Simulation summary

Formula; System; Functional; Remark; Result
(110)-oriented silicon in which every top surface atom carries one H atom; etch step (*Si)(*SiH)2SiH + CF2(g) → (*SiH)2SiH-CF2-*Si (CF2 inserting into the Si-Si back bond), 1.25 nm² cell; transition-state theory on RPBE//r²SCAN+rVV10; r2SCAN+rVV10 missed its lab check on barriers; "log10 of the forward rate per vacant site (s⁻¹) from the gas at a reactant partial pressure of 1 Torr and 25 °C -34.5; log10 of the forward rate per vacant site (s⁻¹) from the gas at a reactant partial pressure of 1 Torr and 250 °C -19.2; log10 of the forward rate per vacant site (s⁻¹) from the gas at a reactant partial pressure of 1 Torr and 600 °C -10.9"
a-SiO2 with 2.1 OSiMe3/nm² and 2.1 OH/nm²; etch step (*O)3Si(OH) + HF(g) → (*O)3SiF + H2O(g) (HF replacing OH), at the Si that starts bonded to O at 1.60, O at 1.61, O at 1.62 and O at 1.65 Å, whose 1.62 Å bond breaks, 1.45 nm² cell; transition-state theory on rev-vdW-DF2//r²SCAN+rVV10; "r2SCAN+rVV10 missed its lab check on barriers; one patch of a glass that a learned potential made; one site of one small amorphous model"; "log10 of the forward rate per vacant site (s⁻¹) from the gas at a reactant partial pressure of 1 Torr and 25 °C -7.2; log10 of the forward rate per vacant site (s⁻¹) from the gas at a reactant partial pressure of 1 Torr and 250 °C -3.2; log10 of the forward rate per vacant site (s⁻¹) from the gas at a reactant partial pressure of 1 Torr and 600 °C -1.0; log10 of the rate constant in s⁻¹ for reaction from the adsorbed state at 25 °C -4.6; log10 of the rate constant in s⁻¹ for reaction from the adsorbed state at 250 °C 2.5; log10 of the rate constant in s⁻¹ for reaction from the adsorbed state at 600 °C 6.3"